DFT results

Task: estimate the r²SCAN+rVV10 result for the etch step (*Ge)(*Si)GeF2 + HF(g) + H2O(g) → (*Si)GeF3 + *GeH + H2O(g) (HF breaking the Ge-Ge back bond, with H2O as the proton's relay; once the site has reacted with 1 HF) on Si0.5Ge0.5(100)-(2×1), with one H on each dimer atom (at the Ge that starts bonded to F at 1.75, F at 1.77, Si at 2.39 and Ge at 2.42 Å, whose 2.42 Å bond breaks, 1.22 nm² cell) (remark: one random arrangement of the alloy).
Answer: length of the new germanium–fluorine bond in the reaction product 1.75 Å and length of the new germanium–hydrogen bond in the reaction product 1.54 Å